{"formula": "triclinic Re2SeTe3", "sg": "P-1", "case": "neutral interstitial Re, simulation box of 36 atoms", "xc": "DD-RSH-CAM", "remark": "doubtful: a hybrid seldom loses a moment, so this one has probably kept a false state from its start", "calculated gap between filled and empty levels [eV]": 0.000, "net spin moment of the cell [μB]": 0.000, "largest spin moment on one atom [μB]": 0.112}
{"formula": "zinc-blende gallium antimonide", "sg": "F-43m", "case": "B-for-Ga substitution, 1 in every 16 substituted", "xc": "GGA-PBEsol", "calculated gap between filled and empty levels [eV]": 0.079}
{"formula": "trigonal tin bismuth sulfide (SnBi4S7)", "sg": "P-3m1", "case": "P-for-S substitution (site 2 of 4), 1 in every 21 substituted", "xc": "r2SCAN0", "calculated gap between filled and empty levels [eV]": 1.036, "net spin moment of the cell [μB]": 1, "largest spin moment on one atom [μB]": 0.216}
{"formula": "trigonal VMo3Se4Te4", "sg": "P3m1", "case": "S-for-Te substitution (site 4 of 4), doped with 25% sulfur", "xc": "DFT-LDA", "remark": "doubtful: the moment doesn't fit the electron count, so bands are partly filled on this k-mesh", "calculated gap between filled and empty levels [eV]": 0.000}
{"formula": "hexagonal tungsten molybdenum selenide (WMoSe4)", "sg": "P-6m2", "case": "Fe-for-W substitution, 1 in every 4 substituted", "xc": "HISS", "remark": "doubtful: the k-points may have missed a band edge, or a crossing of bands", "calculated gap between filled and empty levels [eV]": 0.091}
{"formula": "MgSnFeF6", "sg": "C2", "case": "neutral O interstitial, 27-atom cell", "xc": "HSE", "calculated gap between filled and empty levels [eV]": 0.066, "net spin moment of the cell [μB]": 14, "largest spin moment on one atom [μB]": 4.117}
{"formula": "WMo3S6Te2", "sg": "P-6m2", "case": "neutral S vacancy (site 1 of 3), 36-atom cell", "xc": "HSE", "remark": "doubtful: the moment doesn't fit the electron count, so bands are partly filled on this k-mesh", "calculated gap between filled and empty levels [eV]": 0.000, "net spin moment of the cell [μB]": 0.500, "largest spin moment on one atom [μB]": 0.211}
{"formula": "monoclinic Al2In2N3P", "sg": "Pm", "case": "neutral In-on-P antisite defect (next to 2 Al and 2 In), simulation box of 32 atoms", "xc": "vdW-DF-cx", "calculated gap between filled and empty levels [eV]": 0.000}
{"formula": "rhombohedral BiAlO3", "sg": "R3c", "case": "Nb substituting for Bi, 1 in 8", "xc": "r2SCAN+rVV10", "remark": "doubtful: the run may have ended in a false, metastable or unconverged electronic or spin state", "calculated gap between filled and empty levels [eV]": 0.000}
{"formula": "orthorhombic strontium zirconium oxide (SrZrO3)", "sg": "Pnma", "case": "P-for-O substitution (site 2 of 2), doped with 4.17% phosphorus", "xc": "HISS", "calculated gap between filled and empty levels [eV]": 2.202, "net spin moment of the cell [μB]": 1, "largest spin moment on one atom [μB]": 0.507}
{"formula": "trigonal Al3InPAs3", "sg": "P3m1", "case": "S-for-P substitution (next to 3 Al and 1 In), 1 in every 6 substituted", "xc": "DFT-LDA", "calculated gap between filled and empty levels [eV]": 0.000}
{"formula": "rhombohedral Al3Ga5N4P4", "sg": "R3m", "case": "neutral interstitial O atom, simulation box of 48 atoms", "xc": "revTPSS", "calculated gap between filled and empty levels [eV]": 0.000}
{"formula": "hexagonal BaZnPb intermetallic", "sg": "P63/mmc", "case": "Cu-for-Zn substitution, 1 in every 8 substituted", "xc": "GGA-PBEsol", "calculated gap between filled and empty levels [eV]": 0.000}
{"formula": "monoclinic SnMg2GeN4", "sg": "Pc", "case": "Cu-for-Mg substitution (site 1 of 2), doped with 12.5% copper", "xc": "HSEsol", "calculated gap between filled and empty levels [eV]": 1.858, "net spin moment of the cell [μB]": 1, "largest spin moment on one atom [μB]": 0.656}
{"formula": "W2Mo2STe7", "sg": "P3m1", "xc": "DFT-LDA", "calculated gap between filled and empty levels [eV]": 0.078}
{"formula": "triclinic zirconium tin selenide (ZrSn3Se8)", "sg": "P-1", "case": "Cr-for-Sn substitution (site 1 of 2), 1 in every 6 substituted", "xc": "DFT-LDA", "remark": "doubtful: the moment doesn't fit the electron count, so bands are partly filled on this k-mesh", "calculated gap between filled and empty levels [eV]": 0.000}
{"formula": "Th3Sb4", "sg": "I-43d", "case": "S substituting for Sb, 1 in 16", "xc": "GGA-PBEsol", "calculated gap between filled and empty levels [eV]": 0.000}
{"formula": "tetragonal perovskite TiSnO3", "case": "Al-for-Sn substitution, 1 in every 8 substituted", "xc": "r²SCAN", "calculated gap between filled and empty levels [eV]": 0.000}
{"formula": "SrZnC2N4", "sg": "P21/m", "case": "neutral Sr vacancy, 32-atom cell", "xc": "HSE", "calculated gap between filled and empty levels [eV]": 0.097, "largest spin moment on one atom [μB]": 0.217}
{"formula": "hexagonal hafnium vanadium germanide (HfV6Ge6)", "sg": "P6/mmm", "case": "Mo-for-vanadium substitution, 1 in every 18 substituted", "xc": "HSE", "calculated gap between filled and empty levels [eV]": 0.000}
{"formula": "Ta3Al2C", "sg": "P4132", "case": "Cd substituting for Al, 12.5% Cd", "xc": "r2SCAN+rVV10", "calculated gap between filled and empty levels [eV]": 0.000}
{"formula": "trigonal SbTe", "sg": "P-3m1", "case": "Mo-for-Sb substitution (site 1 of 3), 1 in every 18 substituted", "xc": "HSE06+D3(BJ)", "calculated gap between filled and empty levels [eV]": 0.051, "net spin moment of the cell [μB]": 3, "largest spin moment on one atom [μB]": 2.359}
{"formula": "trigonal Sn3GeS2Se6", "sg": "P3m1", "xc": "DFT-LDA", "calculated gap between filled and empty levels [eV]": 0.000}
{"formula": "cubic NbRhCuIn intermetallic", "sg": "F-43m", "xc": "vdW-DF2", "calculated gap between filled and empty levels [eV]": 0.025}